Simulation summary

amorphous In-Ga-Zn oxide (In:Ga:Zn = 3:1:1), Ga atom (bonded to 4 O; 3.75 Å from the defect) at interstitial H (charge +1; as a hydroxyl; nearest metals Zn at 2.4 Å, Zn at 2.4 Å, In at 2.6 Å, Zn at 2.8 Å and Zn at 2.9 Å) | r2SCAN (remark: not checked against measurements; a learned potential made the glass; without the cell's charged background, about 0.2 eV higher per unit of positive charge; with the core hole its sign may differ) | initial-state chemical shift of the Ga 1s binding energy from its mean in the defect-free film: 0.14 eV | defect-induced initial-state shift in the Ga 1s binding energy of the same atom: 0.01 eV
a-In–Ga–Zn–O with cation ratio In:Ga:Zn = 2:2:1, In atom (bonded to 6 O at 2.08 to 2.32 Å), melt-quench model no. 4, without defects | LAK on r2SCAN geometries (remark: such values missed their lab check, which had only other elements; a learned potential made the glass) | ¹¹⁵In NQCC (C_Q): -186 MHz